{"compound": "ZnAl5", "space_group": "P63/mmc", "system": "wavelength: 633, thickness: 10", "method": "DFT-PBEsol", "average C_abs/V of a small sphere in water (λ = 400–700 nm) [μm² per μm³]": 2.3, "average C_abs/V of a small sphere in water (λ = 700–1350 nm) [μm² per μm³]": 0.5, "⟨ε_2^inter⟩ (λ = 800–2500 nm)": 138.7}
{"compound": "Sr4MgPd", "space_group": "F-43m", "system": "wavelength: 633, thickness: 10", "method": "DFT-r2SCAN", "average C_abs/V of a small sphere in water (λ = 400–700 nm) [μm² per μm³]": 43.7, "average C_abs/V of a small sphere in water (λ = 700–1350 nm) [μm² per μm³]": 6.7, "⟨ε_2^inter⟩ (λ = 800–2500 nm)": 35.2}
{"compound": "Sc4Si7", "space_group": "P-6m2", "system": "wavelength: 633, thickness: 10", "method": "DFT-PBEsol", "average C_abs/V of a small sphere in water (λ = 400–700 nm) [μm² per μm³]": 12.7, "average C_abs/V of a small sphere in water (λ = 700–1350 nm) [μm² per μm³]": 3.9, "⟨ε_2^inter⟩ (λ = 800–2500 nm)": 50.0}
{"compound": "Fe2Nb4O11Sr3", "space_group": "P4/mmm", "system": "wavelength: 633, thickness: 10", "method": "DFT-r2SCAN", "average C_abs/V of a small sphere in water (λ = 400–700 nm) [μm² per μm³]": 18.1, "average C_abs/V of a small sphere in water (λ = 700–1350 nm) [μm² per μm³]": 16.9, "⟨ε_2^inter⟩ (λ = 800–2500 nm)": 7.4}